| Compound | Space group | System | Method | Remark | Result |
|---|---|---|---|---|---|
| NiTe | R3m | selenium on the tellurium site (SeTe), site fraction 1/15 | DFT (PBEsol) | - | density of states within about 0.4 eV of the Fermi level 0.543 states/eV per atom |
| Ta₂TiTe₄ | C2/m | - | r2SCAN meta-GGA | - | net moment 0.20 μB per atom |
| MnCuRbTe₂ | Imm2 | neutral antisite tellurium on the manganese sublattice (TeMn), 30-atom simulation cell | DD-RSH-CAM | - | calculated widest gap near the Fermi level 1.149 eV; calculated gap between filled and empty levels 1.149 eV; net spin moment of the cell 5 μB; largest spin moment on one atom 4.549 μB |
| ScTe4 | - | (100) film, about 13 Å thick, with Se for the outermost Te | r2SCAN meta-GGA | - | ionization potential 5.62 eV |
| Au₄Pd₃Y | Immm | - | HSE06 hybrid DFT | doubtful: it includes the strain energy of another functional's geometry | energy of formation -0.56 eV per atom |
| InNiLa₃S₇ | P6₃ | antimony on the sulfur site (SbS) (site 1 of 3), site fraction 1/14 | PBEsol+DMFT | not the ground state | largest lasting moment of a d shell in the paramagnet 0.739 μB; largest instantaneous moment of a d shell 1.000 μB |
| ordered W₀.₂Mo₀.₈Se₂ | Cm | two-dimensional structure, 2-layer | HSEsol | - | mean electron mass 0.44 electron masses |
| In2AlAs3 | Cmc21 | - | HSE06 hybrid DFT | - | volume 26.4 Å³ per atom |